First-principles data

According to r2SCAN+rVV10, a neutral Sc vacancy (site 1 of 3) in Sc3ZrO6 (P21/m) (40-atom cell) has an electronic density of states near the Fermi level (within about 0.4 eV) of 0.056 states/eV per atom. At the PBEsol level, a neutral Cu interstitial in K2YSbS4 (P2/m) (32-atom cell) shows a calculated widest band gap in the vicinity of the Fermi level of 0.559 eV and a calculated energy gap between occupied and unoccupied states of 0.135 eV.